DFT results

MgZn7Se8 (F-43m), Ba on Zn's site, an ordered alloy, on the 4b site with 4 Se neighbours at a mean 2.47 Å by DD-RSH-CAM → r_min(Ba–Se), charge state q = +2 2.95 Å, Ba off-site displacement, q = +2 1.56 Å, r_min(Ba–Se), charge state q = +1 2.94 Å, Ba off-site displacement, q = +1 0.86 Å, r_min(Ba–Se), charge state q = 0 2.94 Å, Ba off-site displacement, q = 0 0.74 Å